According to r²SCAN, KPdH2 (P4/mmm, tetragonal) has a bulk resistivity at room temperature of 4 micro-ohm cm.
According to r²SCAN, LiPdZn2 (Fm-3m) has a bulk resistivity at room temperature of 6 micro-ohm cm.
According to r²SCAN, KAlGe (P4/nmm, tetragonal) has a bulk resistivity at room temperature of 106 micro-ohm cm.
According to r²SCAN, LiMgHg2 (P4/mmm, tetragonal) has a bulk resistivity at room temperature of 8 micro-ohm cm.
At the r²SCAN level, YCdSi (I4/mmm, tetragonal) shows a bulk resistivity at room temperature of 17 micro-ohm cm.
At the r²SCAN level, ordered K2.5Li2.5Sb (P-3m1, trigonal) shows a bulk resistivity at room temperature of 12 micro-ohm cm.
According to r²SCAN, Lu2PI2 (P-3m1, trigonal) has a bulk resistivity at room temperature of 34 micro-ohm cm.
According to r²SCAN, Pd3Hg (I4/mmm, tetragonal) has a bulk resistivity at room temperature of 8 micro-ohm cm.